First-principles data

monoclinic CaTiGe₂O₇ (C2), +1% biaxial strain parallel to (001) / HSE06+BSE / binding energy of the lowest direct exciton 1.172 eV / energy of the lowest bright exciton 3.888 eV / refractive index at 589 nm with excitons 2.104
monoclinic Si₂H₂Cl₄ (P2₁/c) / HSE06+BSE / binding energy of the lowest direct exciton 1.749 eV / refractive index at 589 nm with excitons 1.858